tetragonal LaPdSb₂ [P4/nmm, #129] by r2SCAN => volume 26.0 Å³ per atom
orthorhombic BaFe₂S₃ [Cmcm, #63] by r2SCAN => shear modulus 20 GPa, Young's modulus 52 GPa
trigonal MnO₂ [P-31m, #162] by r2SCAN+U => formation energy -1.76 eV per atom; vs experiment: MnO2 (pyrolusite, P42/mnm): formation enthalpy = -520.7 kJ/mol (298.15 K)
Co3V2O8 [Cmce] by r2SCAN+U+rVV10 => magnetic moment 0.69 μB per atom
monoclinic ReNiOs [P2₁/m, #11] by r2SCAN => volume 13.1 Å³ per atom
RbAuSe2 [C2/c] by HSEsol => calculated least direct gap 1.68 eV, calculated band gap with spin-orbit coupling 1.63 eV, density 5.75 g/cm³, energy above competing phases 71 meV/atom
alpha-AgVO₃ [C2/c, #15] by HSE06 => calculated least direct gap 3.35 eV
tetragonal Li₄Pd₂PbSi [P-4m2, #115] by r2SCAN => formation energy -0.50 eV per atom